[DD-r2SCANH] Zn2PN3 (space group Cmc21), -1.2% uniaxial strain along [100]: theoretical direct gap E_g,dir = 5.472 eV
[r²SCAN] rhombohedral CoPdSi4 (space group R-3m), lattice fixed to that of RuPdSi4: density of states within about 0.2 eV of the Fermi energy = 0.188 states/eV per atom